{"compound": "TiSi3C4", "space_group": "Amm2", "system": "-1% biaxial strain in the (001) plane", "method": "mBEEF", "strain-induced change in total energy [meV/atom]": 2.615, "average in-plane normal stress (+ tensile, − compressive) [GPa]": -3.719}
{"compound": "Ti3MoNi2", "space_group": "P4/mmm", "method": "EAM (force field)", "remark": "doubtful: it relaxed to a cell whose proportions differ from the given one's by over 8%", "highest Gamma-point phonon wavenumber of the calculated cell [cm⁻¹]": 291.5}
{"compound": "Al4 As1 Ga1 Sb4", "space_group": "R3m", "system": "under biaxial strain of -3% in the (0001) plane", "method": "DFT (r2SCAN)", "theoretical smallest direct gap [eV]": 0.156}
{"compound": "PbZnS2", "space_group": "Pmn21", "system": "at 2 GPa", "method": "hybrid DFT (HSE06)", "theoretical electronic band gap [eV]": 0.87}
{"compound": "Ge3 Mo2 Si1", "space_group": "C2", "method": "DFT (r2SCAN)", "avg. NN distance at the Mo site (10 neighbors) [Å]": 2.715}
{"compound": "zinc cadmium telluride (Zn₃CdTe₄)", "space_group": "Amm2", "method": "DFT (r2SCAN)", "V/N [Å3/atom]": 31.8}
{"compound": "half-Heusler TiPtGe", "system": "uniaxial [001] strain of +1%", "method": "DFT (PBEsol)", "lowest zone-centre optic mode frequency (negative when imaginary) [cm⁻¹]": 197.0}
{"compound": "Ga2 Sb1 Se4", "space_group": "I4/m", "method": "PET-OMAD-S (machine-learned potential)", "lowest zone-centre optic mode frequency (negative when imaginary) [cm⁻¹]": -78.12}
{"compound": "BaCuZnSn intermetallic", "space_group": "R3m", "system": "lattice fixed to that of BaCuZnAl", "method": "DFT (r2SCAN)", "electronic DOS in a window of about ±0.2 eV centered on the Fermi energy [states/eV per atom]": 0.562, "Fermi-surface average of vF [10⁵ m/s]": 4.514}
{"compound": "P2 Se1 Te1 Zr2", "space_group": "Imm2", "method": "MS2", "remark": "doubtful: it includes the strain energy of another functional's geometry", "ΔHf [eV/atom]": -1.09}
{"compound": "TiTaAl₄ intermetallic", "space_group": "Amm2", "method": "hybrid DFT (HSE06)", "electronic DOS in a window of about ±0.2 eV centered on the Fermi energy [states/eV per atom]": 0.327}
{"compound": "As1 Pd2 Si1 Sr1", "space_group": "I4mm", "method": "DFT (PBEsol)", "remark": "without LO-TO splitting", "highest phonon wavenumber at q = 0 (without LO–TO splitting) [cm⁻¹]": 313}